With DFT (PBEsol), we obtain for the band of the Hf-N stretch of N bonded to two C and Hf (mixed with the rock of CH3 bonded to N; symmetric N-C stretch of CH3 bonded to N; one mode per cell) at the reacting site before the step O-H* + (O)2Hf(C5H5)(NMe2)* → (O)3Hf(C5H5)* + HNMe2 (earlier: HfCp(NMe2)3 binds at O-H and loses NMe2 as HNMe2, then the grafted group loses NMe2 as HNMe2 to another O-H) on amorphous SiO$_2$ with 4.1 OH/nm² (A$_{cell}$ = 1.5 nm²) (remark: one small patch, and a learned potential made the glass) an avg. bond length (stretching bonds) of 2.003 Å.